[r2SCAN with HSE06's shift] amorphous Si78Zr22 oxide (remark: a learned potential made the glass): calculated E_g (Tauc) = 5.81 eV, refractive index (633 nm) = 1.600
[r2SCAN with HSE06's shift] amorphous Ge47Se36Te17 (remark: a learned potential made the glass; this method failed a lab check: Tauc gap, between like materials): calculated E_g (Tauc) = 0.616 eV
[r2SCAN with HSE06's shift] a-B50N45Si5 (density 3.477 g/cm³) (remark: a learned potential made the glass; this method failed a lab check: refractive index): refractive index (633 nm) = 2.414
[r2SCAN with HSE06's shift] a-S39Sb29Ge23Te9 (remark: a learned potential made the glass): refractive index (1550 nm) = 3.663